formula & theory & GB resistance-area product (RA) [fΩ m²] \\
\hline
Mo Σ3(112) GB with a vacancy at the tight site (2× supercell) & LDA (SIESTA, unrelaxed, minimal basis) & 0.5796 \\
(10-12) grain boundary in ruthenium where C occupies void 2 and S replaces the host atom at the compressed site & LDA (CP2K, on a learned potential's structure) & 0.6541 \\